Q: What does DFT-PBEsol give for Te₄Ti₃ (C2/m, no. 12) (at 3 GPa)?
A: The electronic density of states near the Fermi level (within about 0.2 eV) is 0.739 states/eV per atom.

Task: estimate the DFT-PBEsol result for CoGaMnTi (F4̄3m, no. 216).
Answer: electronic density of states near the Fermi level (within about 0.2 eV) 1.071 states/eV per atom, mean carrier speed at the Fermi energy 1.346 10⁵ m/s, spin polarization ratio near the Fermi energy -89.57 %, Hill shear modulus 99.87 GPa, VRH Young's modulus 257.1 GPa and C11 300.3 GPa